With r2SCAN, we obtain for CaScAu4Al2 (R-3m) an electrons per atom (filled shells, Sc 3d) of 2.0, a band centre from the Fermi level (filled shells, Sc 3d) of -2.82 eV, an electrons per atom (filled shells, Au 5d) of 9.7, a band centre from the Fermi level (filled shells, Au 5d) of -5.23 eV, an electrons per atom (filled shells, Al 3p) of 2.7 and a band centre from the Fermi level (filled shells, Al 3p) of -3.42 eV.
Calculations on triclinic C11H13NO4 (P-1) with r2SCAN+rVV10 yield an electrons per atom (filled shells, C 2p) of 2.7, a band centre from the valence band top (filled shells, C 2p) of -5.12 eV, an electrons per atom (filled shells, H 1s) of 0.7, a band centre from the valence band top (filled shells, H 1s) of -5.61 eV, an electrons per atom (filled shells, O 2p) of 4.4 and a band centre from the valence band top (filled shells, O 2p) of -3.71 eV.
Calculations on orthorhombic strontium lanthanum gallate (Cmcm) with r2SCAN yield an electrons per atom (filled shells, Ga 4p) of 0.7, a band centre from the valence band top (filled shells, Ga 4p) of -3.30 eV, an electrons per atom (filled shells, O 2p) of 5.0 and a band centre from the valence band top (filled shells, O 2p) of -1.47 eV.
With r2SCAN, we obtain for monoclinic SnTiF6 (C2/c) an electrons per atom (filled shells, Ti 3d) of 1.7, a band centre from the valence band top (filled shells, Ti 3d) of -4.73 eV, an electrons per atom (filled shells, Sn 5s) of 1.8, a band centre from the valence band top (filled shells, Sn 5s) of -2.47 eV, an electrons per atom (filled shells, Sn 5p) of 0.7 and a band centre from the valence band top (filled shells, Sn 5p) of -3.80 eV.
With r2SCAN, we obtain for orthorhombic IrNi (Pnma) an electrons per atom (filled shells, Ni 3d) of 8.8, a band centre from the Fermi level (filled shells, Ni 3d) of -2.12 eV, an electrons per atom (filled shells, Ir 5d) of 7.9 and a band centre from the Fermi level (filled shells, Ir 5d) of -3.98 eV.
With r2SCAN, we obtain for orthorhombic CuY2Sb (Amm2) an electrons per atom (filled shells, Sb 5p) of 3.9 and a band centre from the Fermi level (filled shells, Sb 5p) of -3.23 eV.
Calculations on tetragonal IrCoY2B2N2 (P-4m2) with r2SCAN yield an electrons per atom (filled shells, B 2p) of 2.3, a band centre from the Fermi level (filled shells, B 2p) of -4.80 eV, an electrons per atom (filled shells, N 2p) of 4.1 and a band centre from the Fermi level (filled shells, N 2p) of -4.48 eV.
With r2SCAN, we obtain for TbPdGe (Imm2) an electrons per atom (filled shells, Ge 4p) of 3.0 and a band centre from the Fermi level (filled shells, Ge 4p) of -2.82 eV.
Calculations on CrV4Se8 (F-43m) with r2SCAN yield an electrons per atom (filled shells, Cr 3d) of 4.7, a band centre from the Fermi level (filled shells, Cr 3d) of -1.93 eV, an electrons per atom (filled shells, V 3d) of 3.7, a band centre from the Fermi level (filled shells, V 3d) of -2.22 eV, an electrons per atom (filled shells, Se 4p) of 4.5 and a band centre from the Fermi level (filled shells, Se 4p) of -3.28 eV.
Calculations on rhombohedral CrAlBi2O6 (R3) with r2SCAN+U yield an electrons per atom (filled shells, Bi 6s) of 1.8, a band centre from the valence band top (filled shells, Bi 6s) of -8.75 eV, an electrons per atom (filled shells, Bi 6p) of 1.3, a band centre from the valence band top (filled shells, Bi 6p) of -4.20 eV, an electrons per atom (filled shells, Al 3p) of 0.6 and a band centre from the valence band top (filled shells, Al 3p) of -4.96 eV.
With r2SCAN+rVV10, we obtain for rhombohedral PaLa3Cs4Se8 (R-3m) an electrons per atom (filled shells, Pa 5f) of 1.9, a band centre from the Fermi level (filled shells, Pa 5f) of -1.08 eV, an electrons per atom (filled shells, Se 4p) of 4.8 and a band centre from the Fermi level (filled shells, Se 4p) of -3.65 eV.
Calculations on monoclinic CrTa5 (C2/m) with r2SCAN yield an electrons per atom (filled shells, Ta 5d) of 4.0, a band centre from the Fermi level (filled shells, Ta 5d) of -1.88 eV, an electrons per atom (filled shells, Cr 3d) of 5.2 and a band centre from the Fermi level (filled shells, Cr 3d) of -1.36 eV.
Calculations on tetragonal AgNaF4 (I4/mcm) with r2SCAN yield an electrons per atom (filled shells, Ag 4d) of 8.9, a band centre from the valence band top (filled shells, Ag 4d) of -3.02 eV, an electrons per atom (filled shells, F 2p) of 5.6 and a band centre from the valence band top (filled shells, F 2p) of -2.15 eV.
Calculations on trigonal Pt2RhMg3 (P-3m1) with r2SCAN yield an electrons per atom (filled shells, Rh 4d) of 8.9, a band centre from the Fermi level (filled shells, Rh 4d) of -1.89 eV, an electrons per atom (filled shells, Pt 5d) of 9.4 and a band centre from the Fermi level (filled shells, Pt 5d) of -3.26 eV.
With r2SCAN, we obtain for BaAcPd2P2 (P-3m1) an electrons per atom (filled shells, Ba 5p) of 6.0, a band centre from the Fermi level (filled shells, Ba 5p) of -13.40 eV, an electrons per atom (filled shells, Ac 6d) of 2.0, an electrons per atom (filled shells, Ac 5f) of 0.5, a band centre from the Fermi level (filled shells, Ac 5f) of -2.90 eV and an electrons per atom (filled shells, Pd 4d) of 9.3.
With r2SCAN, we obtain for hexagonal Zn2Cu3La (P6/mmm) an electrons per atom (filled shells, La 5d) of 2.8, a band centre from the Fermi level (filled shells, La 5d) of -2.31 eV, an electrons per atom (filled shells, La 4f) of 0.2, a band centre from the Fermi level (filled shells, La 4f) of -2.02 eV, an electrons per atom (filled shells, Cu 3d) of 9.8 and a band centre from the Fermi level (filled shells, Cu 3d) of -3.06 eV.